Calculated properties

Compound; Space group; Case; Theory; a-axis lattice constant [Å]; Cell parameter along the c axis [Å]; Doped-site bond distance d_avg, averaged over the 4 nearest neighbours [Å]; Volumetric strain based on volume per atom [%]
InAs; P3m1, #156; Te dopant on an As site, on 1 of 18 sublattice sites; DFT (PBEsol); 4.351; 7.036; 2.885; 1.998